Calculated properties

Compound	Space group	Case	Method	Remark	Result
La3AlO	No. 221	-	DFT-r2SCAN	doubtful	DOS within ~0.2 eV of EF 0.595 states/eV per atom
LaNi2P2	No. 139	-	DFT-HSE06	-	DOS within ~0.2 eV of EF 0.274 states/eV per atom
Ti3MoC2N2	No. 65	-	HISS	-	DOS within ~0.2 eV of EF 0.237 states/eV per atom
ZrVN2	No. 51	-	DFT-PBEsol	-	DOS within ~0.2 eV of EF 0.612 states/eV per atom; spin polarization near the Fermi level -1.42 %; VRH shear modulus G 145.2 GPa; E_VRH 370.7 GPa; largest on-site spin moment 0.332 Bohr magnetons; Poisson's ratio from the Hill-averaged bulk and shear moduli 0.277
Ga2AlPSb2	No. 156	+1% biaxial strain in the (10-10) plane	WC	-	DOS within ~0.2 eV of EF 0.043 states/eV per atom
Ca3Cd2Sb4	No. 12	-	GAM	-	DOS within ~0.2 eV of EF 0.268 states/eV per atom
Tl4SSe	No. 12	-	rVV10	-	DOS within ~0.2 eV of EF 0.063 states/eV per atom; VRH shear modulus G 9.74 GPa; E_VRH 25.59 GPa; Poisson's ratio from the Hill-averaged bulk and shear moduli 0.314; isotropic aggregate VP 2.124 km s⁻¹; transverse wave speed cT in a polycrystalline solid 1.106 km s⁻¹
Ba2MgIn3	No. 8	at 0.5 GPa	DFT-r2SCAN	-	DOS within ~0.2 eV of EF 0.485 states/eV per atom